Calculated properties

With PBEsol (partly with r²SCAN force constants) + T-matrix and Boltzmann transport, we obtain for As on Si's site in diamond cubic Si (Fd-3m) (charge +1, no free-carrier scattering, 1e20 defects/cm³) (remark: the same calculation in r2SCAN missed its lab check on dopants that give free carriers) a mean phonon relaxation rate due to defect scattering at 1 THz of 0.10 ns⁻¹, a mean phonon relaxation rate due to defect scattering at 1.5 THz of 0.63 ns⁻¹, a mean phonon relaxation rate due to defect scattering at 2 THz of 2.9 ns⁻¹, a mean phonon relaxation rate due to defect scattering at 3 THz of 72 ns⁻¹, a mean phonon relaxation rate due to defect scattering at 4 THz of 57 ns⁻¹ and a mean phonon relaxation rate due to defect scattering at 6 THz of 34 ns⁻¹.

With r²SCAN + T-matrix and Boltzmann transport, we obtain for Ga_C in 4H-silicon carbide (P6_3mc) (4H phase, 1×10²⁰ defects/cm³ on C h sites, +1 charge state, spin moment 2 μ_B each, excluding scattering by free carriers) (remark: this method missed its lab check on dopants that give free carriers; the defect's scattering is probably a little low; leaves out scattering by the defect's spin or reorientation) a mean phonon relaxation rate due to defect scattering at 2 THz of 1.6 ns⁻¹, a mean phonon relaxation rate due to defect scattering at 3 THz of 15 ns⁻¹, a mean phonon relaxation rate due to defect scattering at 4 THz of 360 ns⁻¹, a mean phonon relaxation rate due to defect scattering at 6 THz of 280 ns⁻¹, a mean phonon relaxation rate due to defect scattering at 8 THz of 190 ns⁻¹ and a mean phonon relaxation rate due to defect scattering at 12 THz of 140 ns⁻¹.

Calculations on Ca_Ga in monoclinic gallium oxide (octahedral Ga site, -1 charge state, free-carrier scattering neglected, defect concentration 1×10²⁰ cm⁻³) with r²SCAN + T-matrix and Boltzmann transport (remark: this method missed its lab check on dopants that give free carriers; the defect's scattering is probably a little low; the longest shear waves are probably too slow) yield a mean phonon relaxation rate due to defect scattering at 1 THz of 0.25 ns⁻¹.

Calculations on Sc_C in diamond (carbon) (defect charge +1, concentration 1e20 cm⁻³, carrier-phonon scattering not included) with HSE06 (partly with r²SCAN force constants) + T-matrix and Boltzmann transport (remark: the same calculation in r2SCAN missed its lab check on dopants that give free carriers; rough, as its electronic state depends on the k-points) yield a mean phonon relaxation rate due to defect scattering at 4 THz of 93 ns⁻¹, a mean phonon relaxation rate due to defect scattering at 6 THz of 13 ns⁻¹, a mean phonon relaxation rate due to defect scattering at 8 THz of 180 ns⁻¹, a mean phonon relaxation rate due to defect scattering at 12 THz of 130 ns⁻¹, a mean phonon relaxation rate due to defect scattering at 16 THz of 170 ns⁻¹ and a mean phonon relaxation rate due to defect scattering at 24 THz of 150 ns⁻¹.

With HSE06 (partly with r²SCAN force constants) + T-matrix and Boltzmann transport, we obtain for N_As in zincblende boron arsenide (electrically neutral, 1x10^20 defects/cc) (remark: the same calculation in r2SCAN missed its lab check) a mean phonon relaxation rate due to defect scattering at 1.5 THz of 0.14 ns⁻¹, a mean phonon relaxation rate due to defect scattering at 2 THz of 0.40 ns⁻¹, a mean phonon relaxation rate due to defect scattering at 3 THz of 1.8 ns⁻¹, a mean phonon relaxation rate due to defect scattering at 4 THz of 6.8 ns⁻¹, a mean phonon relaxation rate due to defect scattering at 6 THz of 46 ns⁻¹ and a mean phonon relaxation rate due to defect scattering at 8 THz of 74 ns⁻¹.

Calculations on Re_Al in α-alumina (R-3c) (1 × 10^20 defects per cm^3, each with charge +1 and 3 unpaired electrons, no phonon scattering by free carriers) with PBEsol (partly with r²SCAN force constants) + T-matrix and Boltzmann transport (remark: the same calculation in r2SCAN missed its lab check on dopants that give free carriers; the defect's scattering is probably a little low; leaves out scattering by the defect's spin or reorientation) yield a mean phonon relaxation rate due to defect scattering at 2 THz of 4.8 ns⁻¹, a mean phonon relaxation rate due to defect scattering at 3 THz of 54 ns⁻¹, a mean phonon relaxation rate due to defect scattering at 4 THz of 430 ns⁻¹, a mean phonon relaxation rate due to defect scattering at 6 THz of 140 ns⁻¹, a mean phonon relaxation rate due to defect scattering at 8 THz of 110 ns⁻¹ and a mean phonon relaxation rate due to defect scattering at 12 THz of 120 ns⁻¹.

With HSE06 (partly with r²SCAN force constants) + T-matrix and Boltzmann transport, we obtain for Nb on Ga's site in ZnInGaO4 (R3m) (ordered model, charge +2, no free-carrier scattering, 1e20 defects/cm³) (remark: the same calculation in r2SCAN missed its lab check on dopants that give free carriers; the defect's scattering is probably a little low; the real, disordered material conducts heat much less well) a mean phonon relaxation rate due to defect scattering at 0.5 THz of 0.011 ns⁻¹, a mean phonon relaxation rate due to defect scattering at 1 THz of 0.17 ns⁻¹, a mean phonon relaxation rate due to defect scattering at 1.5 THz of 0.89 ns⁻¹, a mean phonon relaxation rate due to defect scattering at 2 THz of 3.3 ns⁻¹, a mean phonon relaxation rate due to defect scattering at 3 THz of 41 ns⁻¹ and a mean phonon relaxation rate due to defect scattering at 4 THz of 55 ns⁻¹.

Calculations on Ni_i in zincblende Ge0.5Si0.5 (ordered structure, neutral charge state, defect concentration 1×10²⁰ cm⁻³) with r²SCAN + T-matrix and Boltzmann transport (remark: this method missed its lab check; the real, disordered material conducts heat much less well; rough, as an atom is too loosely held to be harmonic) yield a mean phonon relaxation rate due to defect scattering at 0.5 THz of 0.0095 ns⁻¹, a mean phonon relaxation rate due to defect scattering at 1 THz of 0.20 ns⁻¹, a mean phonon relaxation rate due to defect scattering at 1.5 THz of 3.6 ns⁻¹, a mean phonon relaxation rate due to defect scattering at 2 THz of 8.5 ns⁻¹, a mean phonon relaxation rate due to defect scattering at 3 THz of 51 ns⁻¹ and a mean phonon relaxation rate due to defect scattering at 4 THz of 70 ns⁻¹.